Simulation summary

MACE-MPA-0 (machine-learned potential) gives Mg$_4$ZrTiO$_8$ (P-1, No. 2) a volume of 12.8 Å³ per atom.
MACE-MPA-0 (machine-learned potential) predicts that the ordered Ta$_{0.875}$Nb$_{0.125}$ (100) surface (I4/mmm, No. 139) (9.3 Å thin film) has a surface energy of 2.18 J/m².
HISS gives the SrLaCoH$_6$ (110) surface (F-43m, No. 216) (5.1 Å thin film) a largest spin moment on one atom of 0.862 μB.
WC predicts that the RuCo$_4$Ni (110) surface (Amm2, No. 38) (6.4 Å thin film) has a work function of 4.33 eV.
r2SCAN+rVV10 predicts that substitutional Ni on the Co site (site 1 of 2) in Co$_3$C$_2$Se$_2$O$_{10}$ (C2/m, No. 12) (1-in-6 replacement) has a net spin moment of the cell of 17 μB and a largest spin moment on one atom of 2.653 μB.
PET-MAD-S 1.6 (machine-learned potential) predicts that La4Pd4ZnSn3 (Pm) has a transverse speed of sound in a polycrystal of 1.645 km/s and an elastic Debye temperature of 190.9 K.
r²SCAN gives Zn4SSe3 (P-43m) a lattice constant a of 5.596 Å.
DSH gives Mn substituting for Ag (site 1 of 3) in Ag6TaNbTe8 (P-4m2) (1 in 12) (remark: doubtful) a calculated widest gap near the Fermi level of 0.765 eV and a calculated gap between filled and empty levels of 0.765 eV.